* BaIn2As2 in P63/mmc, (10-10) surface: r²SCAN+rVV10 work function 3.22 eV
* Ta8O in I4/mmm, No. 139: DFT-r2SCAN shear modulus 92 GPa, Young's modulus 243 GPa
* KCuZn12 in Fm-3c, spin-orbit: if heavy: DFT-r2SCAN resistivity at 300 K of a square wire 8 nm wide in r2SCAN, with any correction for spin-orbit coupling 52.3 μΩ cm
* Be2AsP in P212121: DFT-r2SCAN net moment 0.00 μB per atom
* Cs2RbH3 in P-3m1, No. 164: DFT-HSE06 calculated least direct gap 3.39 eV
* NaFePdO4 in P2/m, No. 10, temperature: 300: Boltzmann equation in r²SCAN+U (remark: without scattering by spins) mean lattice thermal conductivity at 300 K by the Boltzmann equation in r2SCAN+U 11.45 W/(m K), lattice thermal conductivity in r2SCAN+U at 300 K in the worst direction 2.65 W/(m K), ratio of the lattice thermal conductivity in r2SCAN+U at 300 K in the best direction to that in the worst 7.5
* double perovskite La2MgSnO6, temperature: 300: DFT-r2SCAN lattice thermal conductivity in its best direction at 300 K by the Boltzmann equation in r2SCAN 5.24 W/(m K), mean lattice thermal conductivity with one isotope of each element at 300 K by the Boltzmann equation in r2SCAN 4.86 W/(m K), share of the heat-carrying phonons' scattering that is by four-phonon collisions at 300 K by the Boltzmann equation in r2SCAN 4.8 %, free path beyond which half of the heat is carried at 300 K by the Boltzmann equation in r2SCAN 80.3 nm, lattice thermal conductivity along a at 300 K by the Boltzmann equation in r2SCAN 5.24 W/(m K), lattice thermal conductivity along b at 300 K by the Boltzmann equation in r2SCAN 4.28 W/(m K)
* NaC4 in R-3m, No. 166: r²SCAN+rVV10 bulk modulus 71 GPa
* ScInSe2 in R-3m, No. 166: evGW0 calculated band gap 0.96 eV
* AcP in Fm-3m: r²SCAN+rVV10 density 6.88 g/cm³, energy above competing phases -246 meV/atom, cohesive energy 5.44 eV/atom
* La2BiO2 in Cmce, No. 64, temperature: 300, bands: hse06: Boltzmann transport with scattering in proportion to the density of states (r²SCAN's bands fitted to HSE06's, with spin-orbit coupling) Seebeck coefficient without doping at 300 K, with scattering in proportion to the density of states 321 μV/K
* tetragonal zircon BiVO4 in I41/amd: DFT-r2SCAN calculated band gap 2.87 eV
* MgFeScO4 in R3m, No. 160: r²SCAN+U energy of formation -2.85 eV per atom
* Ba2Mg12Ge7 in P-6, No. 174: DFT-HSE06 calculated least direct gap 0.20 eV, calculated band gap with spin-orbit coupling 0.10 eV, density 3.80 g/cm³, energy above competing phases 0 meV/atom
* Ho2CuGe3 in P3m1, No. 156: DFT-r2SCAN density 8.58 g/cm³, energy above competing phases 97 meV/atom, states at Fermi level 0.31 per eV per atom
* AgAu4I4Cl in I212121: HSEsol, of the electrons alone, at long wavelengths refractive index 2.067, birefringence 0.345
* Nb3Cu in P4/nmm, No. 129: DFT-r2SCAN calculated band gap 0.00 eV
* CdIn4P4S in R3m, No. 160: DFT-r2SCAN electronic permittivity by r2SCAN 8.84
* copper aluminum sulfide in Pmc21, No. 26: DFT-r2SCAN density 3.49 g/cm³, energy above competing phases 13 meV/atom [observed: CuAlS2 (chalcopyrite, I-42d): density = 3.47 g/cm³]
* RhAsS in P213: r²SCAN+rVV10 density 7.18 g/cm³, energy above competing phases 7 meV/atom, cohesive energy 4.75 eV/atom [observed: RhAsS (pyrite type, Pa-3): density = 7.22 g/cm³ (298 K, X-ray density)]
* (001)-oriented La3Ac4Te8 surface in I4/mmm, No. 139: r²SCAN+rVV10 surface energy 0.56 J/m²
* SrPt2Ge2 in P21/c, No. 14: DFT-r2SCAN shear modulus 40 GPa, Young's modulus 107 GPa
* SiP6SeCl2 in P21/c, No. 14: r²SCAN+rVV10 energy of formation -0.43 eV per atom
* (110)-oriented Ca3AlO surface in Pm-3m, No. 221: DFT-r2SCAN work function 2.45 eV
* Mo4N2H in R3m, No. 160: DFT-PBEsol net moment 0.00 μB per atom
* Hf4AsN4Cl2 in R-3m, No. 166: r²SCAN+rVV10 energy of formation -1.91 eV per atom
* A15 Nb3Os: DFT-r2SCAN net moment 0.00 μB per atom
* Ag3Zn5Al3 in P3m1, No. 156: G0W0 from r²SCAN lifetime of electrons at 2 eV by G0W0 12.9 fs, inelastic mean free path of electrons at 2 eV by G0W0 12.5 nm, inelastic mean free path of electrons at 5 eV by G0W0 2.8 nm, lifetime of holes at 2 eV by G0W0 15.8 fs, inelastic mean free path of holes at 2 eV by G0W0 17.6 nm
* Hf2B2N in P63/mmc, No. 194, spin-orbit: if heavy: the Boltzmann equation for a metal (on r²SCAN's electron-phonon coupling, with PBEsol's spin-orbit correction) phonon-limited resistivity at 300 K 25.81 μΩ cm, phonon-limited resistivity at 300 K along the best direction in r2SCAN, with any correction for spin-orbit coupling 23.37 μΩ cm, ratio of the highest to the lowest resistivity by direction in r2SCAN, with any correction for spin-orbit coupling 1.16, mean free path of electrons at 300 K in r2SCAN, with any correction for spin-orbit coupling 5.2 nm, Drude lifetime of the electrons at 300 K in r2SCAN, with any correction for spin-orbit coupling 7.9 fs, resistivity at 300 K of a square wire 8 nm wide in r2SCAN, with any correction for spin-orbit coupling 35.9 μΩ cm
* Sr3TiGeO7 in I4mm, No. 107: DFT-r2SCAN electronic permittivity 4.39, lowest optical vibration at Γ 96 cm⁻¹, highest vibration at Γ, with the longitudinal shift 734 cm⁻¹, lowest polar vibration 96 cm⁻¹, static birefringence 3.36
* LiAuGa2Te4 in I-4, No. 82: DFT-HSE06 calculated least direct gap 1.50 eV
* Ti3Pt2CuO in Fd-3m, No. 227: DFT-PBEsol calculated band gap 0.00 eV